DFT results

Formula, Symmetry, Case, Functional, Result
francium potassium chloride FrKCl2, R-3m, "(11-20) slab, 9.3 Å thick film", DFT-HSE06, ionisation energy 6.47 eV
Sn4GeC3, P-43m, -, DFT-PBEsol, ΔEf 0.79 eV per atom